{"compound": "CdInSc2", "space_group": "Fm-3m, no. 225", "method": "HSE06", "minimum optical phonon frequency ω_min at the Γ point (imaginary modes negative) [cm-1]": 117.8}
{"compound": "ordered Cs0.5Li0.5I", "space_group": "P4/nmm, no. 129", "system": "+3% uniaxial strain along [001]", "method": "PBEsol", "minimum optical phonon frequency ω_min at the Γ point (imaginary modes negative) [cm-1]": 20.57, "one-third of the trace of the high-frequency dielectric tensor": 3.313, "n∞ (orientational average)": 1.820, "birefringence (ne − no)": -0.056}